Computed values

Formula; Space group; System; Theory; Remark; ΔEf [eV]
YMn4Si2; Cmmm; neutral Mn-on-Si antisite, 28-atom cell, from the pure elements; PET-OMat-S (machine-learned potential); -; 2.4
MgLa12In3; P4/mmm; neutral La vacancy (site 1 of 5), 32-atom cell, from the pure elements; PET-MAD-S 1.6 (machine-learned potential); -; 0.5
CrMoCN; No. 164; neutral native N interstitial (N_{i}), 32-atom cell, from the pure elements; PET-OMAD-S (machine-learned potential); -; 3.2
ScFe4Ga; No. 216; neutral Sc monovacancy (V_{Sc}), 24-atom cell, from the pure elements; PBEsol; -; 4.2
Cs2NiP2S6; No. 14; neutral P-on-Ni antisite defect (P_{Ni}), 44-atom cell, from the pure elements; r2SCAN+rVV10; doubtful: it includes the strain energy of another functional's geometry; 2.2
Y3Ir2Pd; No. 65; neutral Ir monovacancy (V_{Ir}), 24-atom cell, from the pure elements; PBEsol; -; 1.2
Sr2CoO2Cl2; No. 139; neutral interstitial H (H_{i}), 35-atom cell, from the pure elements; PBEsol; -; 0.8
Nb3Ni2; No. 139; neutral Ni-on-Nb antisite defect (Ni_{Nb}) (14-fold site), 25-atom cell, Nb-rich; r2SCAN; -; 0.5
ordered BaAg2Sn0.5Ge1.5; No. 115; neutral Ag monovacancy (V_{Ag}) (site 2 of 3), 40-atom cell, from the pure elements; PBEsol; -; 1.2
LaPt2Zn2; No. 123; neutral La monovacancy (V_{La}), 30-atom cell, from the pure elements; r2SCAN; -; 4.4
Sr4Nb3O10; No. 139; neutral Sr monovacancy (V_{Sr}) (12-fold site), 34-atom cell, from the pure elements; r2SCAN; -; 2.2
ordered Hg0.25Zn0.75S; No. 160; neutral Hg monovacancy (V_{Hg}) (site 2 of 2), 48-atom cell, from the pure elements; r2SCAN+D3(BJ)-ATM; doubtful: it includes the strain energy of another functional's geometry; 2.1